Simulation summary

Calculations on splitting of SiF3–CH3 (a cluster mimicking low-k organosilica) at the Si–C bond by F⁻ in water (no further explicit waters, etchant at 1 mol/L, associative path) with ωB97M-V/C-PCM//B3LYP-D4 (remark: this method missed its lab check; the change with temperature is unreliable; rough, as its top isn't a saddle; B3LYP-D4 and ωB97M-V disagree, so the saddle may be misplaced; with so few waters the separated reactants lie too high, so the etchant seems too reactive) yield a log₁₀(k_TST/s⁻¹) per bond (80 °C, [etchant] = 1 M) of -23.5. Calculations on the aqueous cleavage of the Si-N bond of Si(OH)3-NHSiH3 (a cluster model of silicon nitride) by H3PO4 (3 further explicit waters, etchant at 1 mol/L, associative path) with DLPNO-CCSD(T)/CBS//B3LYP-D4 plus ωB97M-V/SMD solvation (remark: this method missed its lab check; the change with temperature is unreliable; ωB97M-V's Si-N barriers are far below those from measured etch rates) yield a log₁₀(k_TST/s⁻¹) per bond (80 °C, [etchant] = 1 M) of 3.7 and a log₁₀(k_TST/s⁻¹) per bond (160 °C, [etchant] = 1 M) of 3.2.